According to optB88-vdW//rev-vdW-DF2, (CH3)3CNH2 on ruthenium(0001) with a chd precoverage of 1.9 per nm² (1.59 nm² cell, chd: 1,3-cyclohexadiene) (remark: the same calculation in rev-vdW-DF2 missed its lab check on clean surfaces; the clean surface's cell may differ in width) has a change in adsorption energy from the clean surface (positive if weaker) of 0.23 eV.

At the ωB97M-V/SMD//B3LYP-D4 with no outer waters level, the aqueous [Hg(NH2OH)2(H2O)3]²⁺ ion (distorted square pyramidal, singlet, ligand bound by 2 amine N, protonated at O on N ×2; ligand, in any protonation state: hydroxylamine) shows a HOMO energy of -11.094 eV, a LUMO energy (may be a diffuse state) of -0.043 eV, a continuum solvation energy of -897.7 kJ/mol and a dipole moment (about the center of mass) of 2.05 D.

At the r2SCAN level, a freestanding [001]-oriented nanowire, 0.64 nm in diameter, of Cu3Al intermetallic (Pmmn) (a shorter than b, 12 atoms per repeat, as Al3Cu9) (remark: not checked against measurements; partly reconstructed from the ideal cut) shows an excess energy over the bulk crystal (0 K) of 0.931 eV/atom and an excess energy per nominal surface area (0 K) of 1.99 J/m².

According to r2SCAN, the 15 O atoms (those within 4 Å of the defect) at an O vacancy with one H 2.5 Å away (charge -1; as H on metal; the missing O was bonded to 3 In; the metals nearest to the vacant site are In at 1.6 Å, In at 1.9 Å, In at 2.2 Å, Ga at 3.2 Å and In at 3.5 Å) in amorphous In-Ga oxide (In:Ga = 1:1) (remark: not checked against measurements; a learned potential made the glass; metals trap two of the electrons, and in HSE06 such forms are almost never as stable as charge +1; without the cell's charged background, about 0.2 eV higher per unit of positive charge) has a mean initial-state O 1s binding-energy shift (relative to the same atoms without the defect) of -0.09 eV.

At the harmonic transition-state theory on RPBE//rev-vdW-DF2 level, the migration of one CH3CH(CH2)CH3 group from surface-bound Al(CH3CH(CH2)CH3)3Br to surface-bound TaBr4 to produce Al(CH3CH(CH2)CH3)2Br* and Ta(CH3CH(CH2)CH3)Br4* on the Al-terminated Al3Ta(110) slab (remark: a much lower path may exist) shows a log10 of the forward rate constant in s⁻¹ (200 °C, per site at unit coverages) of -12.1, a log10 of the forward rate constant in s⁻¹ (300 °C, per site at unit coverages) of -7.9, a log10 of the forward rate constant in s⁻¹ (400 °C, per site at unit coverages) of -5.0 and a log10 of the backward rate constant in s⁻¹ (300 °C, per site at unit coverages) of 1.5.

At the PBEsol level, (In, Gd)-codoped AlN in the rocksalt structure (8.33% and 8.33% of cation sites, respectively) (fully relaxed Al40In4Gd4N48 supercell, one special quasi-random structure) (remark: the same calculation in r2SCAN+rVV10 missed its lab check) shows an energy relative to the wurtzite phase of 344.8 meV per formula unit.

At the r2SCAN-D4/SMD//B3LYP-D4 level, the aqueous reaction H3PO4 + Hf(OH)3(OHfF2(OH)) → P(O)(OH)2(OHfF2(OH)) + Hf(OH)4 (undissociated molecules at 1 mol/L in pure water, no explicit solvent) (remark: checked against only a few measurements) shows a Gibbs energy of reaction at 25 °C of -6.3 kJ/mol.

According to HSE06-D3(BJ)//r2SCAN+rVV10, the etch step (*Ge)2(*GeI)GeI + HF(g) → (*Ge)2GeIF + *GeHI (HF breaking the Ge-Ge dimer bond) on Ge(100)(2×1)-I, one I atop each dimer atom (periodic surface cell, 1.28 nm² in area) (remark: not checked against measurements) has an adsorption energy before reaction (negative if bound) of -0.21 eV, a reaction energy (from the separated reactants to the product) of 0.94 eV and a reaction energy (from the separated reactants to the product, at the best site found) of 0.77 eV.

At the HSE06 level, a Si atom (bonded to 4 N at 1.74 to 1.91 Å; 4.1 Å from the defect's centre; 2.2 Å into the amorphous Si3N4 from the interface at the metal face (0001) of Al0.25Ga0.75N) at a Ga dangling bond (backed by three N) (charge +1; 1.1 Å into the Al0.25Ga0.75N from the interface at the metal face (0001) of Al0.25Ga0.75N) in a stack of slab of Al0.25Ga0.75N with Si3N4-covered polar faces (remark: one small model of the interface) shows an intrinsic-atomic-orbital (IAO) charge of Si (ground state) of 1.42 e.

According to r2SCAN on r2SCAN+rVV10 geometries, a Si atom (in a molecule with no bond to the surface; bonded to C and 3 Cl) of intact adsorbed Si(nPr)Cl3 on bare Cu(111) slab (adsorbed at an areal density of 1.14/nm²) (remark: at best metastable, as a reacted form is lower) has a Bader charge of Si (ground state) of 2.83 e.

At the HSE06 on r2SCAN geometries level, an O atom (bonded to 3 In and 1 Zn; 3.14 Å from the defect) at interstitial H (charge +1; as a hydroxyl; nearest metals Ga at 2.3 Å, Ga at 2.6 Å, In at 2.7 Å, Zn at 3.2 Å and In at 3.2 Å) in amorphous In-Ga-Zn oxide (In:Ga:Zn = 4:1:1) (remark: such values missed their lab check; a learned potential made the glass) shows a quadrupole coupling C_Q of ¹⁷O of -3.20 MHz.

According to r2SCAN, a complex of a nitrogen atom occupying an oxygen lattice site and a zinc vacancy (N_O–V_Zn) in InGaZnO4 (indium gallium zinc oxide) (P2/m) (cation-ordered structure, O site coordinated by 2 Ga + 2 Zn (mean distance 1.99 Å), total magnetic moment 2 μB for q = +1 and 1 μB for q = 0) (remark: one charge is never the lowest (negative U); this method missed its lab check) has a transition level above valence band (+1/0) of 1.39 eV and a transition level below conduction band (+1/0) of 0.41 eV.

At the rev-vdW-DF2 level, the band of the bend of OH bonded to two Hf (the 3rd highest in wavenumber of 4 such; one mode per cell) at the reacting site after the step O-H* + SiCl4 → O-SiCl3* + HCl on hydroxylated m-HfO2(-111) with 2.3 terminal and 2.3 bridging OH groups per nm² (computational cell 1.3 nm² in area) (remark: not checked against measurements; the product may have lower forms; less sure, as it couples to atoms that were held) shows an infrared intensity (per cell, field normal to the surface) of 8.9 km/mol.

At the PBEsol level, amorphous Ti60Al15N25 (melt-quenched) (remark: a learned potential made the glass) shows a density of 4.49 g/cm³.

At the r2SCAN level, a complex of a substitutional sulfur dopant and a substitutional antimony dopant (S_Si–Sb_Si) in Si (spin magnetic moments of 0 and 1 μB in charge states +1 and 0, respectively) (remark: it has rearranged away from the named sites; depends on the cell's size) shows a mass-weighted displacement ΔQ between the charge states (+1/0) of 0.51 amu^½ Å and a largest displacement of an atom between the charge states (+1/0) of 0.06 Å.

According to r2SCAN, an O atom (bonded to 1 In, 1 Ga and 1 Zn at 1.84 to 2.07 Å) in amorphous In-Ga-Zn oxide (In:Ga:Zn = 2:3:1) (defect-free, quenched sample 4) (remark: such values missed their lab check; a learned potential made the glass) has a quadrupole coupling C_Q of ¹⁷O of 5.25 MHz and a field-gradient asymmetry η of 0.52.